r2SCAN run on LiLuS₂ (R3̄m) finished: bulk modulus B_0 = 54 GPa
r²SCAN with the coupling to phonons run on Sc2TiN3 (Immm), spin-orbit: if heavy finished: Sommerfeld coefficient γ (r2SCAN, SOC-corrected where applicable) = 4.79 mJ/(mol K²)
r2SCAN run on CaCuAl₄ (Cmcm) finished: room-temperature resistivity = 15.3 μΩ cm
r2SCAN run on CsIn3Pb (Cmcm) finished: atomic volume = 34.2 Å³ per atom
HSE06 run on Zn₂Sc₂O₅ (R3m) finished: optical dielectric constant = 3.76, lowest Γ-point optical vibrational wavenumber = 81 cm⁻¹, highest phonon frequency at Γ with the non-analytical term correction = 783 cm⁻¹
HSE06 run on cadmium sulfate (CdSO₄) (Cmcm) finished: calculated band gap = 4.99 eV
r2SCAN run on ZrNb5C4 (C2/m) finished: E_form = -0.63 eV/atom
r²SCAN, from the optical spectrum run on MnCuAl₂ (I4/mmm) finished: Drude plasma frequency = 3.97 eV
Meep, on r²SCAN run on BaNb₄O₆ (P4/mmm) finished: wire-grid PER at 365 nm = 17.5 dB, TM transmittance of the wire-grid polarizer at 365 nm = 63 %
HSE06 run on KNa₂AuO₂ (Pnnm) finished: calculated smallest direct gap = 3.61 eV
r2SCAN run on Mg₂Pt₄Al₃ (Cmce), spin polarization neglected finished: E_form = -0.95 eV/atom
r²SCAN+rVV10 run on B₂AsP (I4̄2d) finished: aa component of the lattice thermal conductivity tensor at 300 K (BTE with r2SCAN force constants) = 269.00 W/(m K), lattice thermal cond. κ_latt ∥ b (T = 300 K, r2SCAN, Boltzmann eq.) = 269.00 W/(m K), c-axis phonon thermal conductivity κ_ph at T = 300 K (Boltzmann transport equation, r²SCAN meta-GGA) = 268.03 W/(m K), Λ at κ_cum/κ_L = 0.5 (r2SCAN phonon BTE, 300 K) = 744.5 nm, Tr(κ_L)/3 of the isotopically pure material at 300 K (BTE, r2SCAN functional) = 280.52 W/(m K), τ_4ph⁻¹/τ_tot⁻¹ for heat-carrying modes (r2SCAN-BTE, T = 300 K) = 3.5 %
r2SCAN run on dicalcium manganate (Ca₂MnO₄) (I4/mmm) finished: largest local moment = 2.36 μ_B, net magnetization = 0.00 T, magnetic energy difference ΔE = E_other − E_FM (lowest-energy other order) = -87 meV per magnetic atom [expt.: ordered moment 2 μB (tetragonal, for Mn, 4.2 K)]
r2SCAN run on CaLa4Si3O13 (P63) finished: ρ = 5.12 g/cc, energy above the lowest-energy combination of other phases = -41 meV atom⁻¹, energy of cohesion = 6.84 eV/atom
r2SCAN run on Y₂IrSn₂ (C2/m) finished: calculated band gap = 0.00 eV
r2SCAN run on Mg₂Ge₃O₈ (P6₃mc) finished: shear modulus = 79 GPa, E = 204 GPa
r2SCAN run on lanthanum yttrium oxide (LaYO₃) (P3m1), temperature: 300 finished: c-axis phonon thermal conductivity κ_ph at T = 300 K (Boltzmann transport equation, r²SCAN meta-GGA) = 4.58 W/(m K)
r²SCAN, on the structure from r²SCAN+rVV10, of the electrons alone, at long wavelengths run on BaTi2O5 (C2) finished: index of refraction computed with r²SCAN = 2.219, birefringence calculated with r²SCAN = 0.067
r2SCAN run on TaCo₂B₃ (Pnma) finished: principal plasma energy ratio ħω_p,mid/ħω_p,max = 1, fraction of incident solar radiation absorbed by a flat surface = 43 %, luminous transmittance in daylight (10 nm film) = 22 %, plasmonic FOM (−Re ε/Im ε) at 633 nm = 0.00, reflectivity at 633 nm = 54 %, ΔR between polarizations at 633 nm = 6 points
r2SCAN run on Mn3Pt (P63/mmc), (10-10) surface finished: work function φ = 4.26 eV
r²SCAN+rVV10 run on NdBr₂Cl (201̄) surface (Pm) finished: surface energy per unit area = 0.27 J/m^2
HSE06 run on In₂F₃ (C2/m) finished: calculated band gap = 1.57 eV
r²SCAN+rVV10 run on Na2GeS3 (P21/c) finished: ρ = 2.61 g/cc, energy above the lowest-energy combination of other phases = -10 meV atom⁻¹, energy of cohesion = 3.59 eV/atom [expt.: density 2.51 g/cm³ (monoclinic)]
r2SCAN run on BaLaGa3O7 (Cmm2) finished: static dielectric constant κ = 11.7